{"compound": "Ba4GaTaO8", "space_group": "Cmmm", "method": "mBJ", "electron effective mass m* [mₑ]": 1.25}
{"compound": "Mg3Sn2ZnO6", "space_group": "#99", "system": "at p = 6 GPa", "method": "DD-r²SCANH", "computed Eg (direct) [eV]": 2.886}
{"compound": "MoCo2Al3", "space_group": "#123", "method": "SevenNet-0 (machine-learned potential)", "remark": "doubtful: it relaxed to a cell whose proportions differ from the given one's by over 8%", "C44 [GPa]": 84.07, "Poisson's ratio from the Hill-averaged bulk and shear moduli": 0.375, "longitudinal sound velocity vl (polycrystalline) [km/s]": 6.493, "isotropic aggregate VS [km/s]": 2.908, "Debye temperature from elastic constants [K]": 415.6}
{"compound": "Ni5Ge2Si3", "space_group": "#10", "method": "r²SCAN+rVV10", "N(E) within ~0.2 eV of EF [states/eV per atom]": 0.388}